Computed values

Crystal  Space group  Theory  Lowest zone-center optical phonon frequency (negative if imaginary) [cm⁻¹]  Directionally averaged lattice thermal conductivity κL at 300 K [W/mK]  Directionally averaged lattice thermal conductivity at 300 K without isotope scattering [W/mK]
In₂GaAl₃Sb₆  No. 21  DFT-PBEsol  42.48  12.58  12.65